Simulation summary

r²SCAN+rVV10 gives one H2 molecule in a-Ga2O3 (at one cell's bottleneck, in a ring of 4 Ga and 4 O atoms, centred 1.56 Å from the nearest atom of the undisturbed glass, closest contact H to O 1.94 Å) (remark: a learned potential made the glass; for the intact gas, which may also react with the glass) a length of the diffusive jump over the energy barrier of 3.2 Å, a maximum net host-atom displacement Δr_max for the jump of 0.2 Å, a ΔE‡ for that one hop from the shallower to the deeper site (coarser settings) of 1.10 eV and a single-hop migration barrier from the deeper site (coarser settings) of 1.20 eV.

RPBE + defect scattering theory gives the N interstitial in cubic Mo3Si [Pm-3n] (remark: not checked against measurements) a specific residual resistivity (dilute limit) of 15.6 μΩ cm per at.%.

transition-state theory on HSE06-D3(BJ)//r²SCAN+rVV10 gives the reaction O-H* + Mo(NMe2)4 → O-Mo(NMe2)3* + HNMe2 (Mo(NMe2)4 = tetrakis(dimethylamido)molybdenum) at a full inhibitor layer of aniline (bound by aniline + OH* → C6H6N* + H2O; 4.5 per nm²), less one molecule per cell, on amorphous Al2O3 with 7.2 OH per nm² (1.11 nm² cell, gas at 10 Pa) (remark: not checked against measurements; from a constrained structure, not a true saddle; one patch of a glass that a learned potential made; the final products' energy is unknown; the slab has a lower form; with estimated vibrations) a lg(r_net / s⁻¹) per site, competing pathways excluded, T = 150 °C of -57.9, a lg(r_net / s⁻¹) per site, competing pathways excluded, T = 250 °C of -47.8 and a lg(r_net / s⁻¹) per site, competing pathways excluded, T = 350 °C of -41.0.

rev-vdW-DF2 predicts that the decomposition of MoNBr* to MoBr* + N* on the Mo/N-terminated (001) surface of β-Mo2N (remark: the surface itself rearranges) has a Mo-N bond length in the transition state (breaking bond) of 2.80 Å, a modulus of the imaginary harmonic frequency of the transition structure on a rigid slab of 69 cm-1, a total net Bader charge of the adsorbed species in the TS geometry of -1.07 e and a ZPVE correction to the forward barrier height of -0.04 eV.

r²SCAN+rVV10 predicts that a W substitutional on Ge in α-GeTe (remark: this charge state isn't settled) has a Bader charge of the W atom in charge state +1 of 0.86 e and a Bader charge of the W atom in charge state -2 of 0.56 e.

ωB97M-V//ωB97X-D3(BJ) gives the gas-phase reaction SiF2(SH)⁻ → SiF2 + SH⁻ (remark: not checked against measurements) a D(0 K) of 1.78 eV.

HSE06 hybrid DFT gives La-doped polar orthorhombic (Pca2_1) ZrO2 with La on 6.25% of cation sites, compensating vacancies on 1.56% and uncompensated vacancies on 1.56% of the O sites (stress-free, one quasi-random Zr30La2O62 cell, single domain, axis 1 the long one and 3 along the polarization as counted from fluorite) (remark: not checked against measurements) a piezoelectric stress coefficient e33 of -1.53 C/m2, a piezoelectric stress coefficient e31 of -1.97 C/m2, a piezoelectric stress coefficient e32 of -1.88 C/m2, a piezoelectric stress coefficient e15 of -0.38 C/m2 and a piezoelectric stress coefficient e24 of 0.57 C/m2.

r²SCAN+rVV10 gives an isolated AlN(0001) slab of 5 cation planes built from the P6_3mc wurtzite phase (bare, faces named by its polarization as cut) (remark: not checked against measurements; the film left that phase as it relaxed, and what it became depends on the search) a distance between cation planes 1 and 2, counting from the positively polarised side of 2.117 Å, a distance between cation planes 2 and 3, counting from the positively polarised side of 2.200 Å, a distance between cation planes 3 and 4, counting from the positively polarised side of 2.200 Å and a distance between cation planes 4 and 5, counting from the positively polarised side of 2.118 Å.

r2SCAN meta-GGA predicts that an O atom (bonded to 2 In, 1 Ga and 1 Zn at 1.98 to 2.29 Å) in InGaZnO4 (amorphous, low density, 5.53 g/cm³) (defect-free, quenched sample 1) (remark: such values missed their lab check; a learned potential made the glass) has a ¹⁷O quadrupolar coupling constant C_Q of -2.48 MHz and an asymmetry parameter of the nuclear quadrupole interaction of 0.69.

r²SCAN with a full core hole gives an O atom (neighbours Ga at 1.81 Å (which has 4 O), In at 2.11 Å (5 O), In at 2.34 Å (5 O); 2.06 Å from the defect) at an O vacancy (charge +2; the missing O was bonded to 1 In, 1 Ga and 1 Zn; nearest metals Zn at 1.7 Å, Ga at 2.0 Å, In at 2.3 Å, Ga at 2.6 Å and Ga at 2.8 Å) in amorphous In-Ga-Zn oxide (In:Ga:Zn = 1:3:2) (remark: such values missed their lab check; a learned potential made the glass) an O K-edge XANES onset shift (same atom, with defect minus without) of -0.01 eV and a defect-induced shift of the same atom's O K-edge absorption centroid of -0.20 eV.

r²SCAN on r²SCAN+rVV10 geometries gives a surface Si atom (bonded to 3 O, and to N of the adsorbate; 1.4 Å below the adsorbate-free surface's top heavy atom) beside reacted Mo(NMe2)4 (split into C6H18MoN3 (on O) and C2H6N (on Si)) on dried amorphous SiO2, with strained, exposed Si and 1.4 free OH per nm² (coverage 0.69 per nm²) (remark: one small patch, and a learned potential made the glass; the surface is metastable, as it has a lower form; other products may be lower) a Bader effective charge of silicon in the ground state of 3.19 e.

PBEsol on HSE06 geometries predicts that a Cu substitutional on Ti in anatase TiO2 [I41/amd] (charge 0, spin 3/2, about C2v symmetry, nucleus: Cu with 6 O at 1.96 to 2.02 Å, part of the defect and with the most spin) (remark: transition-metal guests' couplings missed their lab check; a lower, rearranged state exists; the orbital term is left out, and may be large) has a ⁶³Cu anisotropic hyperfine constant b (A∥ = a + 2b) of 2.32 MHz.

r²SCAN+rVV10 predicts that the etch step (*Ge)2GeF2 + H2O(g) → (*Ge)GeF2(OH) + *GeH (H2O breaking the Ge-Ge back bond; once the site has reacted with 1 HF) on Ge(100)-(2×1), with one H on each dimer atom (1.28 nm² cell) (remark: not checked against measurements) has a binding energy of the reactant to the surface (negative if bound) of -0.39 eV and an E_rxn (product minus isolated reactants) of 0.19 eV.

DFT-LDA predicts that polar orthorhombic (Pca21) Hf0.5Zr0.5O2 with Mg on 6.25% of the cation sites and compensating vacancies on 3.12% of the O sites (stress-free, one quasi-random Hf15Zr15Mg2O62 cell, uniform polarization reversal through the tetragonal structure) (remark: not checked against measurements; the tetragonal structure is distorted) has a polarization switching barrier of 26.7 meV per formula unit, an end-point energy difference of the switching path (final minus initial) at fixed dopant arrangement of 6.1 meV per formula unit and a spontaneous polarization P_s (half the switched charge along c) of 47.7 μC/cm².

B2GP-PLYP-D3(BJ)//ωB97X-D3(BJ) predicts that the gas-phase dissociative ionization e⁻ + COF2 → CF2⁺ + O + 2 e⁻ (remark: not checked against measurements) has a thermochemical reaction threshold ΔE(0 K) of 18.01 eV.

r²SCAN+rVV10 predicts that AlCl3 on aminated monoclinic HfO2(001) bearing 3.8 nm⁻² bridging NH2 and 3.8 nm⁻² bridging OH (coverage 0.95 per nm², intact) (remark: the surface is metastable, as it has a lower form) has an adsorbate net charge from Bader analysis of 0.04 e and a vacuum level shift upon adsorption of 1.34 eV.

r2SCAN meta-GGA gives Te at the Σ5 (210)[001] symmetric tilt grain boundary in fcc Cu (most stable site, one solute atom per 0.86 nm²) a r_min(Te–Cu) measured from the solute of 2.71 Å, a QTAIM charge of the Te solute of -0.15 e and a volume of the Voronoi polyhedron around the Te solute of 15.0 Å3.

PBEsol on r²SCAN geometries predicts that a Co substitutional on C in cubic TiC [Fm-3m] (remark: not checked against measurements) has a Co impurity formation energy, referenced to bulk Co and diamond of 3.87 eV.

HSE06 on r²SCAN+rVV10 geometries predicts that a free-standing (100) slab of monoclinic (P21/c) ZrO2 with 6 cation layers (bare) (remark: this method missed its lab check; the k-mesh can miss a band edge) has an E_vac − E_VBM(bulk) averaged over both surfaces of 8.52 eV.

ωB97M-V/SMD//B3LYP-D4 with no outer waters predicts that the aqueous species In(C6H15NO3)(H2O)3³⁺ (capped octahedral, singlet, ligand bound by 3 alcohol OH and 1 amine N, protonated at coordinated alcohol O ×3; ligand, in any protonation state: triethanolamine) has a lowest Wiberg bond order from In to the ligand's alcohol OH of 0.28, a highest Wiberg bond order from In to the ligand's alcohol OH of 0.29, a WBI of the In–N bond to the ligand's amino group of 0.35 and a Wiberg bond index (WBI) of the In–water bond of 0.29.

harmonic transition-state theory on optB88-vdW//rev-vdW-DF2 gives *CH3CCH → *CH2CCH + *H on NiSi2(111) (Si-terminated) (remark: the same calculation in rev-vdW-DF2 missed its lab check on barriers) a log10 of the rate constant of the forward reaction in s⁻¹ at 200 °C of 2.8, a log10 of the rate constant of the forward reaction in s⁻¹ at 300 °C of 4.5, a log10 of the rate constant of the forward reaction in s⁻¹ at 400 °C of 5.7, a 300 °C reverse rate constant per site at unit coverages, log10(k/s⁻¹) of 7.6 and a log₁₀ of the surface reaction probability per collision from the gas phase at 300 °C of 0.0.

r²SCAN-D4//ωB97X-D3(BJ) predicts that gaseous TaI2⁻ (triplet, anion of: tantalum diiodide) (remark: a ground state's spin is unsure) has a quintet–triplet electronic energy gap (E_Q − E_T) of -0.16 eV.

RPBE + defect scattering theory predicts that interstitial Cl in CaSi [Cmcm] (remark: not checked against measurements) has a Tr(Δρ_0)/(3c) (c → 0) of 17.9 μΩ cm per at.%.

r²SCAN+rVV10//rev-vdW-DF2 predicts that the reaction Al(N(CH3)2)Br2* → Al(N(CH3)2)Br* + Br* on Al-terminated Al3Ta(110) (remark: the same calculation in rev-vdW-DF2 missed its lab check) has a forward barrier E_a,fwd, referenced to the adsorbed reactant of 0.56 eV and a transition-state level on the energy profile, with the gas-phase reactant as zero of -2.42 eV.

rev-vdW-DF2 predicts that chain-C6(ad) → CCCC(ad) + C2(ad) on iridium (111) (chain-C6: a chain of bare carbon atoms) (remark: this method missed its lab check) has a forward barrier E_a,fwd, referenced to the adsorbed reactant of 2.09 eV.

rev-vdW-DF2 gives the reaction C2H4* → 2 CH2* on W(110) a C···C distance in the TS, breaking bond of 2.13 Å, a modulus of the imaginary harmonic frequency of the transition structure on a rigid slab of 449 cm-1, a total net Bader charge of the adsorbed species in the TS geometry of -1.12 e and a ZPVE correction to the forward barrier height of -0.09 eV.

CCSD(T)//ωB97X-D3(BJ) gives gaseous Si(nPr) (name: propylsilicon) an EA (adiabatic) of 0.89 eV.

optB88-vdW//rev-vdW-DF2 gives *SiF3I → *SiF3 + *I on the Ni/Si-terminated NiSi(111) facet (remark: not checked against measurements) a reaction energy with each species adsorbed separately of -1.53 eV.

r2SCAN meta-GGA gives Hf on Mg's site in MgO [Fm-3m] (in its lowest form at each charge) (remark: not checked against measurements) a relaxation volume ΔV_rel of the 0 charge state of 10.1 Å3.

RPBE//r²SCAN+rVV10 predicts that the reaction HF(g) → HF(surface, split or whole) on Si(100)-(2×1), with one H on each dimer atom, after adsorbing 3.4 HF per nm² (1.18 nm² cell) (remark: r2SCAN+rVV10 missed its lab check on metals; a rebuilt layer, which a real surface needn't reach) has a cumulative average reaction energy up to this coverage, starting from zero of -0.90 eV and an avg. reaction energy, initial coverage 2.5 nm⁻², final coverage as stated of -1.15 eV.

r²SCAN+rVV10 gives the reaction CH3* + H* → CH4(g) (recombinative desorption) at neighbouring atoms of two dimers in one row (Si-CH3 and Ge-H) on clean Si(001)-(2×1) apart from the reaction site (2.36 nm² cell) a zero-point energy correction to the activation energy of -0.11 eV and a zero-point vibrational contribution to the energy of reaction to the separated products of 0.01 eV.

r²SCAN+rVV10 gives a single Mo adatom on one layer of pseudomorphic Cu on Co(0001) (remark: this method missed its lab check on metal adatoms; the added element's arrangement is assumed) an E_ad, free-atom reference (negative for exothermic adsorption) of -2.750 eV.